DFT results

At the PBEsol level, tetragonal thallium yttrium telluride TlYTe2 (space group #140) (remark: without LO-TO splitting) shows a highest-frequency Γ mode without LO–TO splitting of 185 1/cm.